DFT results

K₄ZnAs₂ (R3̄m, No. 166), (112̄0) surface, film thickness 11.4 Å; PBE0@PBE; electron affinity: 1.83 eV